DFT results

According to WC, Ru substituting for Sn (10-fold site) in Pt2Sn3 (space group P63/mmc) (5.56% Ru) has a D(E) averaged from about 0.4 eV below to about 0.4 eV above E<sub>F</sub> of 0.440 states/eV per atom.
According to DFT (PBEsol), orthorhombic Sc<sub>3</sub>GeTe<sub>2</sub> (space group Fddd) has a D(E) averaged from about 0.4 eV below to about 0.4 eV above E<sub>F</sub> of 0.411 states/eV per atom, an isotropic shear modulus μ (Hill approximation) of 44.38 GPa, a Young's modulus E in the Hill approximation of 110.7 GPa, a Poisson's ratio (Hill) of 0.247, a speed of sound (longitudinal, polycrystalline) of 4.880 km/s and an isotropic aggregate V<sub>S</sub> of 2.829 km/s.
At the DFT (PBEsol) level, tetragonal platinum aluminum oxide PtAlO<sub>4</sub> (space group I4<sub>1</sub>md) (remark: doubtful: the average over energy may be far from the value at the Fermi level itself, and can even change the other way) shows a D(E) averaged from about 0.4 eV below to about 0.4 eV above E<sub>F</sub> of 0.445 states/eV per atom.
According to HSEsol, a Zr<sub>Sc</sub> center in tetragonal Sc<sub>2</sub>MoGa<sub>5</sub> intermetallic (space group I4mm) (site fraction 1/8) has a D(E) averaged from about 0.4 eV below to about 0.4 eV above E<sub>F</sub> of 0.337 states/eV per atom.